Calculated properties

With HISS, we obtain for nitrogen substituting for oxygen (N$_{\mathrm{O}}$) in monoclinic HfO$_2$ (P2$_1$/c) (O site surrounded by 3 Hf atoms averaging 2.08 Å away, m$_{tot}$(q = +4) = 1 μB, m$_{tot}$(q = +3) = 0 μB, q = +3 not in its ground-state configuration) (remark: it has rearranged away from the named sites; one charge is never the lowest (negative U); such values missed their lab check) a full width at half maximum of the emission band at 0 K for electron capture at charge +4 of 0.51 eV.